Simulation summary

Formula	System	Method	Remark	⁷¹Ga quadrupolar coupling constant C_Q [MHz]
a-InGaZnO4 obtained at a quenching rate of 270 K ps⁻¹	Ga atom (bonded to 5 O at 1.83 to 2.09 Å), quenched structure 3, no defects	HSE06 on r2SCAN geometries	such values missed their lab check; a learned potential made the glass	-18.5